Simulation summary

According to a dielectric-dependent hybrid with spin–orbit coupling, the β-Al₀.₇₅In₀.₅Ga₀.₇₅O₃/β-Ga₀.₇₅Al₁.₂₅O₃ heterojunction, strained to β-Ga₂O₃ (010) (remark: this method failed a lab check: barrier for holes) has a hole barrier from the first layer into the second layer of 0.104 eV.
At the HSE06 with spin–orbit coupling level, In0.3125Al0.6875Sb/MgSe0.3125Te0.6875 on Zn0.5625Cd0.4375Te(110) shows a hole barrier from the first layer into the second layer of 1.502 eV, a computed E_g(first layer) of 1.338 eV and a computed E_g(second layer) of 2.797 eV.
At the a dielectric-dependent hybrid with spin–orbit coupling level, the CaSnO₃/KNbO₃ heterojunction, strained to KTaO₃ (001) shows a hole barrier from the first layer into the second layer of -0.818 eV, a computed E_g(first layer) of 4.827 eV and a computed E_g(second layer) of 2.902 eV.
According to a dielectric-dependent hybrid with spin–orbit coupling, the BiScO₃/SrSnO₃ heterojunction, strained to BiScO₃ (001) has a hole barrier from the first layer into the second layer of 1.401 eV, a computed E_g(first layer) of 3.488 eV and a computed E_g(second layer) of 4.361 eV.
At the HSE06 with spin–orbit coupling level, the ZnO/Mg₀.₀₆₂₅Cd₀.₁₂₅Zn₀.₈₁₂₅O heterojunction, strained to ZnO (101̄0) (remark: this method failed a lab check: barrier for holes) shows a hole barrier from the first layer into the second layer of -0.029 eV.
According to HSE06 with spin–orbit coupling, the Ge₀.₉₀₆₂₅Si₀.₀₉₃₇₅/GaAs heterojunction, strained to GaAs (110) has a hole barrier from the first layer into the second layer of 0.533 eV, a computed E_g(first layer) of 0.745 eV and a computed E_g(second layer) of 1.304 eV.
At the a dielectric-dependent hybrid with spin–orbit coupling level, the LaInO₃/LaYO₃ heterojunction, strained to LaYO₃ (001) shows a hole barrier from the first layer into the second layer of 0.197 eV, a computed E_g(first layer) of 4.559 eV and a computed E_g(second layer) of 6.857 eV.
According to HSE06 with spin–orbit coupling, CdSe/InP0.6875Sb0.3125 on InAs0.9375Sb0.0625(110) has a hole barrier from the first layer into the second layer of -0.957 eV and a computed E_g(first layer) of 1.388 eV.
At the a dielectric-dependent hybrid with spin–orbit coupling level, the β-Ga₁.₅Al₀.₅O₃/β-Al₀.₇₅In₀.₅Ga₀.₇₅O₃ heterojunction, strained to β-Ga₂O₃ (001) (remark: this method failed a lab check: barrier for holes) shows a hole barrier from the first layer into the second layer of -0.089 eV.
At the a dielectric-dependent hybrid with spin–orbit coupling level, the β-Al₀.₅In₀.₂₅Ga₁.₂₅O₃/β-Ga₁.₅Al₀.₅O₃ heterojunction, strained to β-Ga₂O₃ (001) (remark: this method failed a lab check: barrier for holes) shows a hole barrier from the first layer into the second layer of 0.028 eV.
At the a dielectric-dependent hybrid with spin–orbit coupling level, β-Al0.25In0.25Ga1.5O3/β-AlIn0.5Ga0.5O3 on β-Ga2O3(−201) (remark: this method failed a lab check: barrier for holes) shows a hole barrier from the first layer into the second layer of -0.111 eV.
According to HSE06 with spin–orbit coupling, the In₀.₄₃₇₅Al₀.₅₆₂₅As₀.₈₇₅P₀.₁₂₅/MgS₀.₅₆₂₅Se₀.₁₂₅Te₀.₃₁₂₅ heterojunction, strained to InP (110) has a hole barrier from the first layer into the second layer of 0.964 eV, a computed E_g(first layer) of 1.541 eV and a computed E_g(second layer) of 2.881 eV.
According to a dielectric-dependent hybrid with spin–orbit coupling, the SrZrO3/BaSn0.25Hf0.75O3 heterojunction, strained to BaSn0.25Hf0.75O3 (001) has a hole barrier from the first layer into the second layer of -0.096 eV, a computed E_g(first layer) of 5.873 eV and a computed E_g(second layer) of 5.987 eV.
According to a dielectric-dependent hybrid with spin–orbit coupling, the YIn0.5Al0.5O3/LaIn0.25Al0.75O3 heterojunction, strained to LaIn0.25Al0.75O3 (001) has a hole barrier from the first layer into the second layer of -0.203 eV, a computed E_g(first layer) of 6.483 eV and a computed E_g(second layer) of 6.290 eV.
At the HSE06 with spin–orbit coupling level, In0.0625Al0.875Ga0.0625As/Zn0.375Cd0.0625Mg0.5625S0.75Se0.125Te0.125 on Ge(110) shows a hole barrier from the first layer into the second layer of 1.061 eV, a computed E_g(first layer) of 1.886 eV and a computed E_g(second layer) of 2.977 eV.
At the a dielectric-dependent hybrid with spin–orbit coupling level, the BaZrO₃/BaTi₀.₅Zr₀.₅O₃ heterojunction, strained to BaZrO₃ (001) shows a hole barrier from the first layer into the second layer of -0.392 eV, a computed E_g(first layer) of 5.163 eV and a computed E_g(second layer) of 3.887 eV.
At the a dielectric-dependent hybrid with spin–orbit coupling level, the LaIn₀.₂₅Sc₀.₇₅O₃/KNb₀.₅Ta₀.₅O₃ heterojunction, strained to KTa₀.₇₅Sb₀.₂₅O₃ (001) shows a hole barrier from the first layer into the second layer of 0.121 eV, a computed E_g(first layer) of 6.458 eV and a computed E_g(second layer) of 3.304 eV.
At the a dielectric-dependent hybrid with spin–orbit coupling level, the Bi₀.₅Y₀.₅InO₃/PbTiO₃ heterojunction, strained to PbTiO₃ (001) shows a hole barrier from the first layer into the second layer of -0.137 eV, a computed E_g(first layer) of 4.193 eV and a computed E_g(second layer) of 2.467 eV.
At the HSE06 with spin–orbit coupling level, Hg0.375Cd0.625Se/Al0.0625Ga0.9375Sb on GaSb(110) shows a hole barrier from the first layer into the second layer of -1.059 eV, a computed E_g(first layer) of 0.705 eV and a computed E_g(second layer) of 0.640 eV.
At the HSE06 with spin–orbit coupling level, the Al₀.₄₃₇₅In₀.₅₆₂₅P/Cd₀.₅Zn₀.₅S heterojunction, strained to Ge (110) shows a hole barrier from the first layer into the second layer of 0.912 eV, a computed E_g(first layer) of 2.101 eV and a computed E_g(second layer) of 2.544 eV.
At the a dielectric-dependent hybrid with spin–orbit coupling level, BaZr0.75Ti0.25O3/PbSnO3 on PbSnO3(001) shows a hole barrier from the first layer into the second layer of -0.714 eV, a computed E_g(first layer) of 4.375 eV and a computed E_g(second layer) of 3.003 eV.
At the a dielectric-dependent hybrid with spin–orbit coupling level, the β-AlGaO₃/β-Ga₀.₅Al₁.₅O₃ heterojunction, strained to β-AlGaO₃ (001) (remark: this method failed a lab check: barrier for holes) shows a hole barrier from the first layer into the second layer of 0.181 eV.
At the a dielectric-dependent hybrid with spin–orbit coupling level, the PbTi0.75Sn0.25O3/Na0.5K0.5SbO3 heterojunction, strained to Na0.5K0.5SbO3 (001) shows a hole barrier from the first layer into the second layer of 1.728 eV, a computed E_g(first layer) of 2.536 eV and a computed E_g(second layer) of 2.577 eV.
According to HSE06 with spin–orbit coupling, the Al0.9375In0.0625N/Ga0.25Al0.75N heterojunction, strained to Al0.9375In0.0625N (0001) (remark: this method failed a lab check: barrier for holes) has a hole barrier from the first layer into the second layer of -0.053 eV.
At the HSE06 with spin–orbit coupling level, the Al₀.₈₇₅Ga₀.₁₂₅As₀.₈₁₂₅Sb₀.₁₈₇₅/Hg₀.₄₃₇₅Mg₀.₅₆₂₅S₀.₇₅Se₀.₂₅ heterojunction, strained to InP (110) shows a hole barrier from the first layer into the second layer of 1.315 eV, a computed E_g(first layer) of 1.621 eV and a computed E_g(second layer) of 1.946 eV.
At the HSE06 with spin–orbit coupling level, the Zn₀.₈₁₂₅Mg₀.₁₈₇₅O/ZnO heterojunction, strained to ZnO (0001) (remark: this method failed a lab check: barrier for holes) shows a hole barrier from the first layer into the second layer of -0.117 eV.
According to a dielectric-dependent hybrid with spin–orbit coupling, the β-Al1.5In0.25Ga0.25O3/β-Ga0.75Al1.25O3 heterojunction, strained to β-Ga0.75Al1.25O3 (010) (remark: this method failed a lab check: barrier for holes) has a hole barrier from the first layer into the second layer of -0.123 eV.
According to a dielectric-dependent hybrid with spin–orbit coupling, the β-Al₀.₅In₀.₂₅Ga₁.₂₅O₃/β-Ga₂O₃ heterojunction, strained to β-Ga₂O₃ (2̄01) (remark: this method failed a lab check: barrier for holes) has a hole barrier from the first layer into the second layer of 0.148 eV.
According to a dielectric-dependent hybrid with spin–orbit coupling, the Pb₀.₅Sr₀.₅SnO₃/LaScO₃ heterojunction, strained to LaScO₃ (001) has a hole barrier from the first layer into the second layer of 0.461 eV, a computed E_g(first layer) of 3.302 eV and a computed E_g(second layer) of 6.168 eV.
At the HSE06 with spin–orbit coupling level, the Al₀.₁₂₅Ga₀.₈₇₅P₀.₆₈₇₅Sb₀.₃₁₂₅/Ge heterojunction, strained to Ge (110) shows a hole barrier from the first layer into the second layer of -0.490 eV, a computed E_g(first layer) of 1.489 eV and a computed E_g(second layer) of 0.716 eV.
At the a dielectric-dependent hybrid with spin–orbit coupling level, the BaHf₀.₅Zr₀.₅O₃/SrHfO₃ heterojunction, strained to SrHfO₃ (001) shows a hole barrier from the first layer into the second layer of 0.101 eV, a computed E_g(first layer) of 5.489 eV and a computed E_g(second layer) of 6.437 eV.
At the a dielectric-dependent hybrid with spin–orbit coupling level, the BiY₀.₇₅Al₀.₂₅O₃/BaSnO₃ heterojunction, strained to LaInO₃ (001) shows a hole barrier from the first layer into the second layer of 1.275 eV, a computed E_g(first layer) of 3.546 eV and a computed E_g(second layer) of 3.041 eV.